Computed values

Task: estimate the BEEF-vdW result for tetragonal Ru2Al3 (space group I4/mmm) (at p = 2.5 GPa).
Answer: density of states N(E) averaged over approximately EF ± 0.2 eV 0.258 states/eV per atom

Task: estimate the GGA-PBEsol result for tetragonal HfAg (space group P4/nmm).
Answer: density of states N(E) averaged over approximately EF ± 0.2 eV 0.525 states/eV per atom and average electron speed at the Fermi level 5.027 10⁵ m/s

Q: What does HSE06+D3 give for monoclinic Bi3SbSe2Te4 (space group Pm) (-1% (010) biaxial strain)?
A: The theoretical electronic band gap is 0.50 eV.

Q: What does SCAN give for monoclinic C6H6IP (space group P2_1/m) (remark: doubtful: it includes the strain energy of another functional's geometry)?
A: The formation energy from the elements is 0.00 eV/atom.

Task: estimate the vdW-DF2 result for cubic NaBa4Ta3O12 (space group Im-3m) (remark: doubtful: it includes the strain energy of another functional's geometry).
Answer: formation energy from the elements -3.26 eV/atom

Q: What does GGA-PBEsol give for tetragonal RhAg3Pd2 (space group P4/mmm)?
A: The density of states N(E) averaged over approximately EF ± 0.2 eV is 0.850 states/eV per atom, the spin polarisation near the Fermi level is -30.18 % and the maximum site-projected spin moment is 0.634 μ_B.

Q: What does HSEsol give for rhombohedral WMo2Ni (space group R-3m)?
A: The density of states N(E) averaged over approximately EF ± 0.2 eV is 0.656 states/eV per atom and the average electron speed at the Fermi level is 5.528 10⁵ m/s.

Q: What does rVV10 give for hexagonal YHCl2 (space group P6_3/mmc) (uniaxial strain ε = +0.5% along [1-100])?
A: The conduction-band effective mass is 0.79 m_e.